Computed values

tetragonal RuPd2NiGe2 [P-4m2, no. 115], point defect Cd_{Pd}, 1/8 substitution / PBEsol / density of states within about 0.4 eV of the Fermi level: 0.601 states/eV per atom
Fe4CoPdNi2 [Amm2] / vdW-DF / density of states within about 0.4 eV of the Fermi level: 0.970 states/eV per atom / spin polarisation near the Fermi level: -54.64 % / largest spin moment on one atom: 2.669 μB